Pd adatom on free-standing O-doped 1H-MoS2 monolayer (one upper-face S replaced by O), as-landed position, atom supplied from below / r2SCAN+rVV10 / atoms-in-molecules (AIM) charge on Pd 0.23 e / atomic moment of palladium by Hirshfeld analysis 0.00 μB / spin moment of the whole cell (N↑ − N↓) 0 μB / minimum Pd–S distance 2.31 Å / minimum Pd–Mo distance 2.80 Å
one Pd atom on free-standing monolayer h-BN with a single B vacancy, at 6% biaxial tension, where the atom settles on the sheet / r2SCAN+rVV10 / atoms-in-molecules (AIM) charge on Pd 0.82 e / atomic moment of palladium by Hirshfeld analysis 0.50 μB / spin moment of the whole cell (N↑ − N↓) 1 μB / minimum Pd–N distance 1.93 Å
Pd atom inserted into amorphous Ti42C17N41, inserted into the largest voids, then relaxed, average over sites / r2SCAN meta-GGA (remark: a learned potential made the glass) / QB(Pd), relaxed site 0.00 e / Pd Bader volume at the local minimum 17.9 Å3 / m_Pd at the local minimum 0.0 μB / separation of the palladium atom from its closest neighbor in the relaxed state 2.07 Å
cubic nickel monoaluminide (space group Pm-3m, #221), palladium on an aluminum site at an antiphase domain boundary lying on (110), 1/2[1-11] shift, after a sideways translation away from the ideal geometry / r2SCAN meta-GGA / Bader charge of Pd at the site nearest the fault plane -1.09 e / nearest-neighbor distance of Pd on the site nearest the fault plane 2.575 Å / QTAIM charge of Pd at a site remote from the fault -0.84 e / Pd nearest-neighbour distance far from the fault plane 2.595 Å / relaxation volume Ω_rel in the bulk-like region distant from the fault 2.3 Å3